Computed values

Within r²SCAN, Mn3CrS6 (R-3) is found to have a net magnetic moment μ of 1.50 μB per atom.
orthorhombic Fe$_{2}$Al (No. 63) was studied in r²SCAN, where its ε$_{2}$^inter(3 eV) equals 11 and its ε$_{2}$^inter(5 eV) equals 6.6.
Within r²SCAN, trigonal Ba$_{2}$Pd$_{4}$GaSn (No. 164) is found to have an elastic stiffness C11 of 115 GPa, an elastic stiffness C12 of 58.9 GPa, an elastic stiffness C13 of 30.7 GPa, an elastic stiffness C33 of 81.4 GPa, an elastic stiffness C44 of 12.1 GPa and an elastic stiffness C14 of 0.2 GPa.
monoclinic ZrO$_{2}$ (No. 12) was studied in r²SCAN, where its energy separation ΔE to the next valence band equals 0.01 eV.
Within r²SCAN, orthorhombic Ba$_{2}$Zn$_{5}$Ge$_{3}$ (No. 72) is found to have a barium 5p occupation number per atom of 6.0, a mean energy of the filled barium 5p states measured from the Fermi level of -13.49 eV, a zinc 3d occupation number per atom of 10, a mean energy of the filled zinc 3d states measured from the Fermi level of -7.47 eV, a germanium 4s occupation number per atom of 1.7 and a mean energy of the filled germanium 4s states measured from the Fermi level of -8.35 eV.
hexagonal Ni$_{2}$Sn (No. 194) was studied in r²SCAN, where its ΔH$_{f}$ equals -0.10 eV per atom.
monoclinic Rb$_{2}$NpSe$_{3}$ (No. 12) was studied in r2SCAN+rVV10, where its K$_{0}$ equals 32 GPa.
Within r²SCAN, InTiS2 (R-3m) is found to have an In 5s projected DOS at the Fermi level (states/eV per In atom) of 0.14, an In 5p projected DOS at the Fermi level (states/eV per In atom) of 0.35, a Ti 3d projected DOS at the Fermi level (states/eV per Ti atom) of 1.32 and a S 3p projected DOS at the Fermi level (states/eV per S atom) of 0.10.